{"formula": "third transition state in the aqueous cleavage of the Si-N bond of Si(NH2)3-NH2 (a cluster model of silicon nitride) by water (helped by H2PO4⁻)", "case": "3 further explicit waters, etchant at 1 mol/L, associative path; at this point: Si-O forms", "xc": "ωB97M-V/SMD//B3LYP-D4", "Si-N Wiberg bond order (bond to the leaving group)": 0.45, "intrinsic atomic orbital charge on the central Si [e]": 1.71, "intrinsic atomic orbital charge on the leaving N [e]": -0.76, "Si-O Wiberg bond order (forming bond)": 0.23}
{"formula": "zinc sulfide (ZnS)", "sg": "F-43m, No. 216", "case": "(111) ISF, under 2% compressive biaxial strain in the plane", "xc": "LDA on r2SCAN geometries", "remark": "not checked against measurements", "fault energy [mJ/m²]": 7.8}